{"formula": "amorphous-phase InGaZnO₄", "case": "O atom (bonded to 1 In, 2 Ga and 1 Zn; 3.61 Å from the defect) at interstitial H (charge -1; as H on metal; nearest metals Zn at 1.7 Å, Ga at 1.7 Å, Ga at 3.1 Å, In at 3.4 Å and In at 3.4 Å)", "xc": "LAK on r²SCAN geometries", "remark": "such values missed their lab check; a learned potential made the glass; usually not the lowest form at this charge; includes a lasting rearrangement of the glass; the sign means little, as η is near 1", "NQCC C_Q for ¹⁷O [MHz]": 0.62}
{"formula": "non-crystalline SiO₂ of normal mass density from a bond-switching simulation", "case": "one Ar atom", "xc": "rev-vdW-DF2 on r²SCAN+rVV10 geometries", "remark": "the same calculation in r2SCAN+rVV10 missed its lab check on average over such films; the glass is a bond-switching model", "overall permeation barrier along the optimal minimum-energy path (MEP) through the glass, referenced to the isolated gas species (5-cell median) [eV]": 1.04, "activation energy for diffusion, from the most stable site to the top of the easiest path through the glass (median of 5 cells) [eV]": 1.15}